PBEsol predicts that magnesium metastannate in R32, #155 (uniaxial [11-20] strain of -2.4%) has a V/N of 11.2 A^3/atom. PBE gives antiperovskite tetracobalt nitride a V/N of 10.3 A^3/atom.